First-principles data

formula & space group & system & functional & remark & result \\
\hline
Ga₂NP & P3m1 & Te substitutional on P, 1 out of 9 & GGA-PBEsol & doubtful & D(E) averaged from about 0.4 eV below to about 0.4 eV above E_F 0.084 states/eV per atom \\
ScNbC2 & R-3m & (11-20) surface, 7.9 Å film & GGA-PBEsol & - & mean nearest-neighbour (NN) spacing 2.155 Å; film thickness t from the outermost nuclear positions 6.315 Å; shortest nearest-neighbor distance 2.057 Å \\
CdHgZn₂P₂BrCl & Cm & - & r²SCAN & - & m_e* 0.21 mₑ \\
Mg3Cd & - & (0001) film, about 10 Å thick, with Pb for the outermost Cd & GGA-PBE & - & calculated VBM–CBM gap 0.00 eV \\